gaseous SiF(SH), name: fluoro(sulfanyl)silicon
functional: binary-encounter-Bethe (BEB) theory on Hartree-Fock orbitals with an ωB97M-V threshold
remark: not checked against measurements
total ionisation cross section σ_ion for 70 eV electrons: 7.72 Å²
total ionisation cross section σ_ion for 100 eV electrons: 7.40 Å²
total ionisation cross section σ_ion for 200 eV electrons: 5.77 Å²
total ionisation cross section σ_ion for 500 eV electrons: 3.37 Å²
total ionisation cross section σ_ion for 1000 eV electrons: 2.04 Å²

hydroxylated α-cristobalite SiO₂(101) (single silanols, 4.9 OH/nm²), band of the Mo-O stretch of O bonded to Mo (one mode per cell) at the reacting site after the step O-H* + MoOCl4 → O-MoOCl3* + HCl, cell covering 1.6 square nanometres
functional: rev-vdW-DF2
remark: not checked against measurements; the product may have lower forms
IR intensity per cell with the field normal to the surface: 11 km/mol

clean α-Al₂O₃(0001) surface, reaction AlCl3 → AlCl2* + Cl* (dissociative adsorption), cell cross-section 1.37 nm² parallel to the surface
functional: r²SCAN+rVV10
ZPE correction to the adsorption energy of the unreacted adsorbed state: 0.04 eV

a-InGaZnO₄ (6.9 OH/nm²), Cl atom (bonded to Ti, and to In of the surface) of intact adsorbed TiCl4, surface coverage 0.86 nm⁻²
functional: PBEsol ΔSCF on r²SCAN+rVV10 geometries
remark: not checked against measurements; one small patch, and a learned potential made the glass; the surface is metastable, as it has a lower form; a bond of the surface opens
Cl 2p3/2 binding energy shift relative to Cl bonded to Ti in gas-phase TiCl₄: -2.17 eV

hexagonal Ru [P6₃/mmc], substitutional Nb solute on the Ru site at a coherent (101̄2) twin boundary
functional: PBEsol on r²SCAN geometries
remark: not checked against measurements
segregation energy at the smaller site in the fault plane (negative = bound): 0.117 eV
ΔE_seg (most favorable site near the fault, negative = segregation favored): -0.633 eV

diffusion of the Ni vacancy along the coincidence interface of Si-terminated NiSi2(111) with Si-terminated 3C-SiC(111), matched at 9:13 surface cells, rotated by 13.9°, SiC strained by 2.9% and 2.9%
functional: RPBE
remark: the same calculation in r2SCAN missed its lab check; an idealized interface
defect formation energy at the boundary minus that of the same defect in bulk NiSi₂: -0.62 eV

hydroxyl-covered monoclinic HfO₂(1̄11) with OH densities of 2.3 nm⁻² (terminal) and 2.3 nm⁻² (bridging), N atom (in C6H18N3Zr; bonded to 2 C and Zr) of the adsorbed product of the step O-H* + Zr(NMe2)4 → O-Zr(NMe2)3* + HNMe2, surface coverage 0.76 nm⁻²
functional: r²SCAN+rVV10
remark: the product may have lower forms
minimum bond distance r_min(N–C): 1.44 Å
largest bonded N–C distance: 1.46 Å
N-Zr bond distance: 2.08 Å
vertical offset Δz from the highest non-H atom of the pre-adsorption surface: 2.9 Å

amorphous Ga2O3, O atom (bonded to 3 Ga; 3.21 Å from the defect) at interstitial H (charge -1; as a hydroxyl; nearest metals Ga at 2.4 Å, Ga at 2.5 Å, Ga at 2.5 Å, Ga at 2.6 Å and Ga at 2.9 Å)
functional: HSE06 on r²SCAN geometries
remark: such values missed their lab check; a learned potential made the glass; metals trap two of the electrons, and in HSE06 such forms are almost never as stable as charge +1
¹⁷O quadrupolar coupling constant C_Q: 5.28 MHz

amorphous oxide with a metal composition of In:Ga:Zn = 3:2:1, O atom (bonded to 2 In, 1 Ga and 1 Zn; 2.40 Å from the defect) at an O vacancy holding one H (charge +1; as H on metal; the missing O was bonded to 2 In and 2 Ga; nearest metals In at 2.0 Å, Ga at 2.3 Å, In at 2.3 Å, Ga at 2.4 Å and In at 2.9 Å)
functional: HSE06 on r²SCAN geometries
remark: such values missed their lab check; a learned potential made the glass
¹⁷O quadrupolar coupling constant C_Q: 2.90 MHz

diamond cubic Si, Ge-H pair (Ge_Si–Hᵢ), C3v-symmetric defect, net charge -1
functional: r2SCAN meta-GGA
H-Si bond distance at the defect in the 64-site cell with one k-point: 1.622 Å
net integrated spin magnetization: 0 Bohr magnetons

gas-phase dissociative electron attachment e⁻ + SiMe(OEt)3 → Si(OEt)3⁻ + CH3
functional: ωB97M-V//ωB97X-D3(BJ)
remark: not checked against measurements
0 K thermochemical limit for the reaction: 2.65 eV

phosphosilicate glass (P/Si molar ratio 0.125, simulated as Si₃₂P₄O₇₄), one HCl molecule, lowest-energy solute site in one amorphous cell, centred 2.68 Å from the nearest atom of the solute-free host, minimum solute–host separation r(H–O) = 1.59 Å
functional: PBE0-D3(BJ) on r²SCAN+rVV10 geometries
remark: not checked against measurements; the glass is a bond-switching model; for the intact gas, which may also react with the glass
insertion energy (from the gas phase, negative when bound): -0.34 eV

the aqueous reaction CH3COOH + Hf(OH)3(OHf(OH)3) → Hf(OH)3(OC(O)(CH3)) + Hf(OH)4, undissociated molecules at 1 mol/L in pure water, no explicit solvent
functional: ωB97M-V/C-PCM//B3LYP-D4
remark: checked against only a few measurements
change in Gibbs energy on reaction at 25 °C: 8.2 kJ/mol

NH₂/NH-terminated β-Si₃N₄(0001) (6.0 NH₂/nm², 6.0 NH/nm²), etch step (*N)2(*NH)SiH + HF(g) → (*N)2(*NH)SiF + H2(g) (HF replacing H), computational cell spanning 1.50 nm² in the surface plane
functional: r²SCAN+rVV10
Si-F distance at the transition state (a bond that the reaction forms): 2.08 Å
H-H distance at the transition state (a bond that the reaction forms): 0.88 Å
scissile F–H bond length in the transition structure: 1.31 Å
scissile Si–H bond length in the transition structure: 1.72 Å
lower bound on the magnitude of the TS imaginary frequency: 725 cm^-1

reaction Al(MeCp)(CH3)* → Al(MeCp)* + CH3* on Al/Sc-terminated Al3Sc(111)
functional: rev-vdW-DF2
length of the breaking Al-C bond in the transition state: 2.43 Å
magnitude of the imaginary vibrational wavenumber at the saddle point, slab kept rigid: 154 cm^-1
Bader charge on the adsorbate in the transition state (net): -0.78 e
zero-point energy correction to the forward activation energy: -0.01 eV

gas-phase electron-impact dissociative ionization e + RhOI₂ → RhOI⁺ + I + 2e
functional: PBE0-D3(BJ)//ωB97X-D3(BJ)
remark: not checked against measurements; includes a large, rough spin-orbit shift; a ground state's spin is unsure
0 K thermochemical limit for the reaction: 11.09 eV

gas-phase dissociation TeCl(OEt) → Te(OEt) + Cl
functional: ωB97M-V//ωB97X-D3(BJ)
remark: not checked against measurements
0 K bond dissociation energy: 2.74 eV

the gas-phase silylation MoOCl3 + SiHCl3 → MoO(SiCl3)Cl2 + HCl
functional: transition-state theory with Eckart tunneling on r²SCAN-D4//ωB97X-D3(BJ)
remark: not checked against measurements
common logarithm of the high-pressure limiting rate coefficient in cm³ molecule⁻¹ s⁻¹ at 100 °C: -31.0
common logarithm of the high-pressure limiting rate coefficient in cm³ molecule⁻¹ s⁻¹ at 200 °C: -27.7
common logarithm of the high-pressure limiting rate coefficient in cm³ molecule⁻¹ s⁻¹ at 300 °C: -25.5
common logarithm of the high-pressure limiting rate coefficient in cm³ molecule⁻¹ s⁻¹ at 400 °C: -23.9

SiO₂-covered Si₃N₄, N atom (bonded to 3 Si at 1.69 to 1.75 Å; 2.7 Å from the defect's centre; 6.5 Å into the amorphous Si3N4 from the interface) at an N vacancy (charge -2; spin moment 1 μB; 4.6 Å into the amorphous Si3N4 from the interface) in a stack
functional: PBEsol ΔSCF on HSE06 geometries
remark: atoms' shifts narrowly missed their lab check; one small model of the interface; the mean of any spin-split line; atoms move off their sites
N 1s binding energy shift relative to the average inside the defect-free amorphous Si₃N₄: -1.86 eV

isolated slab with 4 metal-atom layers built from bulk P42/nmc ZrO₂ in the (110) orientation, orientation given for a 3.6 × 3.6 × 5.2 Å bulk cell, uncapped, in-plane lattice optimized within the film's symmetry, areas referred to the as-cut film
functional: r²SCAN+rVV10
remark: not checked against measurements; keeps its phase only while its symmetry is held
average bond length in cation layer 1 from the surface (averaged over both surfaces): 2.079 Å
average bond length in cation layer 2 from the surface (averaged over both surfaces): 2.151 Å

bare molybdenum(110), MoCl5 adsorbed on a full inhibitor layer of butanal (bound by butanal → C4H7O* + ½ H2; 5.9 per nm²), cell footprint 1.54 nm²
functional: r²SCAN+rVV10
remark: it binds more strongly between the inhibitors; the adsorbed precursor is ionized, so this holds only at about one per cell
shortest Cl–H distance between the molecule and an inhibitor (Cl in the molecule, H in the inhibitor): 2.64 Å
height of the precursor Mo atom above the topmost heavy atom of the undisturbed layer: 1.8 Å
net QTAIM (Bader) charge of the adsorbed species: -0.75 e

substitutional yttrium at the Hf site in the 180° polarization domain wall lying on (010) in Pca2_1 Hf₀.₅Zr₀.₅O₂, wall: locally Pbca with tetragonal pattern reversed and polar layers in register, cation order: alternating planes along c, charge: -1, defect position: (0, 0, 0) in nonpolar parent cell, wall area per defect: 53 Å², wall motion: O crosses cation plane
functional: PBEsol on r²SCAN+rVV10 geometries
remark: not checked against measurements; uncorrected for its images' field, which can attract the wall
energy barrier for the DW to step through the point defect, easy direction of motion: 0.811 eV
energy barrier for the DW to step through the point defect, hard direction of motion: 0.850 eV
overall barrier to wall passage through the defect, lower-barrier direction: 0.811 eV
overall barrier to wall passage through the defect, higher-barrier direction: 0.850 eV

reaction acac* → CH3C(O)CHC(CH2)O* + H* on Al-terminated θ-CuAl2(001), acac: acetylacetonate
functional: rev-vdW-DF2
remark: the surface itself rearranges
length of the breaking C-H bond in the transition state: 1.75 Å
magnitude of the imaginary vibrational wavenumber at the saddle point, slab kept rigid: 772 cm^-1
Bader charge on the adsorbate in the transition state (net): -3.31 e
zero-point energy correction to the forward activation energy: -0.20 eV

asymmetric 45.0° grain boundary (4 -4 1)/(-1 -14 10) (Σ99) in fcc Ir
functional: RPBE
remark: not checked against measurements
γGB: 1.77 J m⁻²